Calculated properties

[a collision-limit estimate on ωB97M-V//PBE0-D3(BJ)] gas-phase reaction [Cu(iPr-fmd)]2 → 2 Cu(iPr-fmd), iPr-fmd: N,N'-diisopropylformamidinato (remark: not checked against measurements; the functionals disagree widely): common logarithm of an upper bound on the high-pressure-limit rate constant in s⁻¹ at 200 °C = -27.6, common logarithm of an upper bound on the high-pressure-limit rate constant in s⁻¹ at 300 °C = -19.2, common logarithm of an upper bound on the high-pressure-limit rate constant in s⁻¹ at 400 °C = -13.3
[a collision-limit estimate on ωB97M-V//PBE0-D3(BJ)] the gas-phase reaction SnH3(SiH3) → SnH2(SiH3) + H (remark: not checked against measurements): common logarithm of an upper bound on the high-pressure-limit rate constant in s⁻¹ at 200 °C = -17.0, common logarithm of an upper bound on the high-pressure-limit rate constant in s⁻¹ at 300 °C = -11.0, common logarithm of an upper bound on the high-pressure-limit rate constant in s⁻¹ at 400 °C = -6.8
[a collision-limit estimate on r2SCAN-D4//PBE0-D3(BJ)] gas-phase reaction Cr(CO)5(py) → Cr(CO)4(py) + CO, py: pyridine (remark: not checked against measurements): common logarithm of an upper bound on the high-pressure-limit rate constant in s⁻¹ at 200 °C = 0.6, common logarithm of an upper bound on the high-pressure-limit rate constant in s⁻¹ at 300 °C = 3.8, common logarithm of an upper bound on the high-pressure-limit rate constant in s⁻¹ at 400 °C = 6.0
[a collision-limit estimate on CCSD(T)//PBE0-D3(BJ)] gas-phase reaction InH3(SMe2) → InH3 + Me2S (remark: not checked against measurements): common logarithm of an upper bound on the high-pressure-limit rate constant in s⁻¹ at 200 °C = 9.4, common logarithm of an upper bound on the high-pressure-limit rate constant in s⁻¹ at 300 °C = 10.6, common logarithm of an upper bound on the high-pressure-limit rate constant in s⁻¹ at 400 °C = 11.4
[a collision-limit estimate on ωB97M(2)//PBE0-D3(BJ)] gas-phase reaction Sb(NHMe)3 → Sb(NHMe)2 + NHMe (remark: not checked against measurements): common logarithm of an upper bound on the high-pressure-limit rate constant in s⁻¹ at 200 °C = -9.8, common logarithm of an upper bound on the high-pressure-limit rate constant in s⁻¹ at 300 °C = -4.7, common logarithm of an upper bound on the high-pressure-limit rate constant in s⁻¹ at 400 °C = -1.2
[a collision-limit estimate on CCSD(T)//PBE0-D3(BJ)] the gas-phase reaction Ga(OEt) → Ga + OEt (remark: not checked against measurements): common logarithm of an upper bound on the high-pressure-limit rate constant in s⁻¹ at 200 °C = -27.6, common logarithm of an upper bound on the high-pressure-limit rate constant in s⁻¹ at 300 °C = -19.8, common logarithm of an upper bound on the high-pressure-limit rate constant in s⁻¹ at 400 °C = -14.3
[a collision-limit estimate on ωB97M-V//PBE0-D3(BJ)] the gas-phase reaction [Ga(OEt)3]2 → 2 Ga(OEt)3 (remark: not checked against measurements): common logarithm of an upper bound on the high-pressure-limit rate constant in s⁻¹ at 200 °C = -3.6, common logarithm of an upper bound on the high-pressure-limit rate constant in s⁻¹ at 300 °C = 0.5, common logarithm of an upper bound on the high-pressure-limit rate constant in s⁻¹ at 400 °C = 3.3
[a collision-limit estimate on PBE0-D3(BJ)] gas-phase reaction Hf(MeCp)(OtBu)3 → Hf(MeCp)(OtBu)2 + OtBu (remark: not checked against measurements): common logarithm of an upper bound on the high-pressure-limit rate constant in s⁻¹ at 200 °C = -30.2, common logarithm of an upper bound on the high-pressure-limit rate constant in s⁻¹ at 300 °C = -21.3, common logarithm of an upper bound on the high-pressure-limit rate constant in s⁻¹ at 400 °C = -15.0
[a collision-limit estimate on ωB97M-V//PBE0-D3(BJ)] gas-phase reaction Zn(mmp)2 → Zn(mmp) + mmp, mmp: 1-methoxy-2-methyl-2-propoxo (remark: not checked against measurements; unsure, as CCSD(T) disagrees): common logarithm of an upper bound on the high-pressure-limit rate constant in s⁻¹ at 200 °C = -23.1, common logarithm of an upper bound on the high-pressure-limit rate constant in s⁻¹ at 300 °C = -15.3, common logarithm of an upper bound on the high-pressure-limit rate constant in s⁻¹ at 400 °C = -9.8
[a collision-limit estimate on CCSD(T)//PBE0-D3(BJ)] gas-phase reaction BCl2(OSiMe3) → BCl2 + OSiMe3 (remark: not checked against measurements): common logarithm of an upper bound on the high-pressure-limit rate constant in s⁻¹ at 200 °C = -50.1, common logarithm of an upper bound on the high-pressure-limit rate constant in s⁻¹ at 300 °C = -37.9, common logarithm of an upper bound on the high-pressure-limit rate constant in s⁻¹ at 400 °C = -29.3
[a collision-limit estimate on r2SCAN-D4//PBE0-D3(BJ)] gas-phase reaction Mo(NtBu)2(OEt)2 → Mo(NtBu)2(OEt) + OEt (remark: not checked against measurements): common logarithm of an upper bound on the high-pressure-limit rate constant in s⁻¹ at 200 °C = -20.0, common logarithm of an upper bound on the high-pressure-limit rate constant in s⁻¹ at 300 °C = -12.8, common logarithm of an upper bound on the high-pressure-limit rate constant in s⁻¹ at 400 °C = -7.7
[a collision-limit estimate on CCSD(T)//PBE0-D3(BJ)] the gas-phase reaction InH3 → InH2 + H (remark: not checked against measurements): common logarithm of an upper bound on the high-pressure-limit rate constant in s⁻¹ at 200 °C = -16.4, common logarithm of an upper bound on the high-pressure-limit rate constant in s⁻¹ at 300 °C = -10.6, common logarithm of an upper bound on the high-pressure-limit rate constant in s⁻¹ at 400 °C = -6.5
[a collision-limit estimate on PBE0-D3(BJ)] the gas-phase reaction AgCl → Ag + Cl (remark: not checked against measurements): common logarithm of an upper bound on the high-pressure-limit rate constant in s⁻¹ at 200 °C = -19.0, common logarithm of an upper bound on the high-pressure-limit rate constant in s⁻¹ at 300 °C = -13.1, common logarithm of an upper bound on the high-pressure-limit rate constant in s⁻¹ at 400 °C = -9.0
[a collision-limit estimate on ωB97M(2)//PBE0-D3(BJ)] gas-phase reaction IrBr4 → IrBr3 + Br (remark: not checked against measurements; a ground state's spin is unsure): common logarithm of an upper bound on the high-pressure-limit rate constant in s⁻¹ at 200 °C = -4.2, common logarithm of an upper bound on the high-pressure-limit rate constant in s⁻¹ at 300 °C = -0.5, common logarithm of an upper bound on the high-pressure-limit rate constant in s⁻¹ at 400 °C = 2.0
[a collision-limit estimate on ωB97M-V//PBE0-D3(BJ)] gas-phase reaction WCp2H2 → WCpH2 + Cp (remark: not checked against measurements; unsure, as CCSD(T) disagrees; a ground state's spin is unsure): common logarithm of an upper bound on the high-pressure-limit rate constant in s⁻¹ at 200 °C = -34.6, common logarithm of an upper bound on the high-pressure-limit rate constant in s⁻¹ at 300 °C = -24.7, common logarithm of an upper bound on the high-pressure-limit rate constant in s⁻¹ at 400 °C = -17.7
[a collision-limit estimate on ωB97M-V//PBE0-D3(BJ)] gas-phase reaction PCl → P + Cl (remark: not checked against measurements; unsure, as CCSD(T) disagrees): common logarithm of an upper bound on the high-pressure-limit rate constant in s⁻¹ at 200 °C = -22.2, common logarithm of an upper bound on the high-pressure-limit rate constant in s⁻¹ at 300 °C = -15.8, common logarithm of an upper bound on the high-pressure-limit rate constant in s⁻¹ at 400 °C = -11.2
[a collision-limit estimate on CCSD(T)//PBE0-D3(BJ)] gas-phase reaction SnH2(PMe3) → SnH2 + PMe3 (remark: not checked against measurements): common logarithm of an upper bound on the high-pressure-limit rate constant in s⁻¹ at 200 °C = 4.7, common logarithm of an upper bound on the high-pressure-limit rate constant in s⁻¹ at 300 °C = 6.8, common logarithm of an upper bound on the high-pressure-limit rate constant in s⁻¹ at 400 °C = 8.3
[a collision-limit estimate on r2SCAN-D4//PBE0-D3(BJ)] gas-phase reaction SiH3(tBu) → SiH3 + tBu (remark: not checked against measurements): common logarithm of an upper bound on the high-pressure-limit rate constant in s⁻¹ at 200 °C = -12.4, common logarithm of an upper bound on the high-pressure-limit rate constant in s⁻¹ at 300 °C = -6.8, common logarithm of an upper bound on the high-pressure-limit rate constant in s⁻¹ at 400 °C = -3.0
[a collision-limit estimate on r2SCAN-D4//PBE0-D3(BJ)] gas-phase reaction WF5(NiPr2) → WF5 + NiPr2 (remark: not checked against measurements): common logarithm of an upper bound on the high-pressure-limit rate constant in s⁻¹ at 200 °C = -12.3, common logarithm of an upper bound on the high-pressure-limit rate constant in s⁻¹ at 300 °C = -6.6, common logarithm of an upper bound on the high-pressure-limit rate constant in s⁻¹ at 400 °C = -2.5
[a collision-limit estimate on CCSD(T)//PBE0-D3(BJ)] gas-phase reaction AlH2(NMe2) → AlH2 + NMe2 (remark: not checked against measurements): common logarithm of an upper bound on the high-pressure-limit rate constant in s⁻¹ at 200 °C = -25.3, common logarithm of an upper bound on the high-pressure-limit rate constant in s⁻¹ at 300 °C = -17.6, common logarithm of an upper bound on the high-pressure-limit rate constant in s⁻¹ at 400 °C = -12.2
[a collision-limit estimate on PBE0-D3(BJ)] the gas-phase reaction Si(NMe2)2(OH)2 → Si(NMe2)2(OH) + OH (remark: not checked against measurements): common logarithm of an upper bound on the high-pressure-limit rate constant in s⁻¹ at 200 °C = -40.6, common logarithm of an upper bound on the high-pressure-limit rate constant in s⁻¹ at 300 °C = -30.3, common logarithm of an upper bound on the high-pressure-limit rate constant in s⁻¹ at 400 °C = -23.0
[a collision-limit estimate on CCSD(T)//PBE0-D3(BJ)] gas-phase reaction NbPhF4 → NbF4 + Ph (remark: not checked against measurements): common logarithm of an upper bound on the high-pressure-limit rate constant in s⁻¹ at 200 °C = -11.4, common logarithm of an upper bound on the high-pressure-limit rate constant in s⁻¹ at 300 °C = -6.0, common logarithm of an upper bound on the high-pressure-limit rate constant in s⁻¹ at 400 °C = -2.2
[a collision-limit estimate on PBE0-D3(BJ)] the gas-phase reaction ZrCl3(OCH2CF3) → ZrCl3 + OCH2CF3 (remark: not checked against measurements): common logarithm of an upper bound on the high-pressure-limit rate constant in s⁻¹ at 200 °C = -32.3, common logarithm of an upper bound on the high-pressure-limit rate constant in s⁻¹ at 300 °C = -23.3, common logarithm of an upper bound on the high-pressure-limit rate constant in s⁻¹ at 400 °C = -16.9
[a collision-limit estimate on ωB97M(2)//PBE0-D3(BJ)] gas-phase reaction HfCl3(OiPr) → HfCl2(OiPr) + Cl (remark: not checked against measurements): common logarithm of an upper bound on the high-pressure-limit rate constant in s⁻¹ at 200 °C = -39.4, common logarithm of an upper bound on the high-pressure-limit rate constant in s⁻¹ at 300 °C = -29.6, common logarithm of an upper bound on the high-pressure-limit rate constant in s⁻¹ at 400 °C = -22.7